When the recoil ejection of F from the surface of amorphous InGaZnO₄ slab, bare before 1.7 HF per nm² were added (F knocked outward at 0° to the surface normal, starting 0.36 Å below the highest atom, 1 F-Ga bond to the substrate, 1.16 nm² supercell at 0 K) is calculated with r2SCAN (remark: a learned potential made the glass), the F–Ga bond length to the surface before the recoil is 1.78 Å, the QTAIM charge of the kicked F atom prior to the kick is -0.74 e and the pre-recoil average Bader net charge of the gallium atoms bonded to it is 1.94 e.